First-principles data

compound  symmetry  case  theory  remark  formation enthalpy [eV atom⁻¹]
TaSn2  P6422  -  PET-OMAD-S (machine-learned potential)  -  0.01
K$_{3}$ScF$_{6}$  I4/m  -  DFT (PBEsol)  -  -3.31
Li$_{2}$SiWO$_{6}$  R$\bar{3}$  ordering with R$\bar{3}$ symmetry, 0% of pairs unlike  r2SCAN meta-GGA  -  -2.29
Ti$_{2}$NbN$_{3}$  Immm  -  optB88-vdW  -  -1.93
Ir$_{3}$Pt$_{2}$Ag  Cm  -  r2SCAN meta-GGA  doubtful: it includes the strain energy of another functional's geometry  0.15
Nb2S8VW  Cmmm  -  DFT (PBEsol)  -  -0.81
FeIr$_{9}$Cu$_{2}$  P4/mmm  -  PET-OMat-S (machine-learned potential)  -  0.12
CoCuInSb  P2/m  -  HSE06 hybrid DFT  doubtful: it includes the strain energy of another functional's geometry  0.11